Calculated properties

trigonal nickel telluride Ni5Te8 (#164), cobalt substituting for nickel (CoNi) (site 3 of 3), 1 in 10
functional: DFT (PBE)
substitution energy: -0.02 eV

monoclinic Al2AsSb (#8)
functional: PET-OMat-S (machine-learned potential)
bulk modulus: 67 GPa

orthorhombic WGeSi (#65), neutral tungsten vacancy (VW) (next to 4 Ge and 6 Si), 36-atom cell, from the pure elements
functional: MACE-MPA-0 (machine-learned potential)
defect formation energy: 2.34 eV

tetragonal indium gallium aluminum nitride InGa3Al2N6 (#115)
functional: DFT (PBE)
lattice constant a: 3.237 Å
lattice constant c: 13.76 Å

Ca2TiSnO6 (R3)
functional: DFT (PBEsol)
volume: 12.7 Å³/atom

1T-SnSSe, atomically thin sheet, 1 layer
functional: PBEsol+D3
remark: doubtful
electron affinity: 5.35 eV

tetragonal TiAu2 intermetallic (#139), (001)-oriented surface, 4.2 Å film
functional: DFT (PBE)
density of states within about 0.2 eV of the Fermi level: 1.037 states/eV per atom
spin polarisation near the Fermi level: 49.41 %
largest spin moment on one atom: 1.194 μB

orthorhombic zirconium hafnium selenide Zr3HfSe8 (#25), atomically thin sheet, 2 layers
functional: HSE06@PBE
remark: doubtful
ionization energy: 6.31 eV

rhombohedral Sc4Sb3AsSe8Te4 (#160)
functional: DFT-LDA
hole mass (harmonic mean over directions): 0.212 m_e
energy of mixing from ScSbSe2Te and ScAsSe2Te in the R3m structure: 1.919 meV/atom

hexagonal tungsten tantalum sulfide WTaS4 (#187), neutral sulfur vacancy (VS) (next to 3 Ta), 24-atom cell, from the pure elements
functional: rev-vdW-DF2
defect formation energy: 3.05 eV

L12 AlZr3(111) surface, 10.0 Å film
functional: DFT (PBEsol)
mean distance to the nearest neighbour: 2.974 Å
distance between the film's outermost nuclei: 7.494 Å
shortest distance between two atoms: 2.939 Å

orthorhombic hafnium titanium oxide HfTiO4 (#26)
functional: DFT (r2SCAN)
lattice constant a: 3.861 Å
lattice constant b: 9.328 Å
lattice constant c: 6.136 Å

orthorhombic vanadium tin molybdenum oxide VSn2MoO8 (#44)
functional: LAK
density of states within about 0.4 eV of the Fermi level: 0.170 states/eV per atom
spin polarisation near the Fermi level: 99.99 %
largest spin moment on one atom: 1.541 μB

monoclinic yttrium gallium scandium nitride YGa3Sc6N10 (#6)
functional: TPSS
theoretical band gap: 0.88 eV

rhombohedral vanadium cobalt nickel silicide VCoNiSi3 (#160)
functional: PET-OMat-S (machine-learned potential)
energy of formation: -0.41 eV/atom

InGaAsP (Pmm2), neutral P vacancy (next to 4 Ga), 24-atom cell, from the pure elements
functional: DFT (r2SCAN)
defect formation energy: 3.14 eV

monoclinic indium gallium aluminum nitride InGa6AlN8 (#6), carbon substituting for nitrogen (CN) (site 6 of 8), 12.5% C
functional: LAK
remark: doubtful: the moment doesn't fit the electron count, so bands are partly filled on this k-mesh
net spin moment of the cell: 0.618 μB
largest spin moment on one atom: 0.189 μB

beta-Si3N4(0001) surface (#176), 4.4 Å film
functional: DFT (PBE)
electron affinity: 4.59 eV
measured: Si3N4 (amorphous): electron affinity = 2.1 eV

tetragonal CdZnGe2P4 (#82)
functional: DFT (r2SCAN)
volume: 21.2 Å³/atom

LaBiOSe2 (P4/nmm)
functional: MACE-MPA-0+D3(BJ) (machine-learned potential)
energy of formation: -1.87 eV/atom

tetragonal Cr2In intermetallic (#139), (101)-oriented surface, 8.6 Å film
functional: PET-OMat-S (machine-learned potential)
surface energy: 1.47 J/m2

HfSiO4 (F-43m)
functional: DFT (PBE)
lattice constant a: 8.245 Å

Ta2Nb2C3 (R3m)
functional: DFT (r2SCAN)
density of states within about 0.2 eV of the Fermi level: 0.271 states/eV per atom

rhombohedral ZrHfCN (#160), phosphorus substituting for carbon (PC), 1 in 7
functional: DFT (PBE)
density of states within about 0.4 eV of the Fermi level: 0.252 states/eV per atom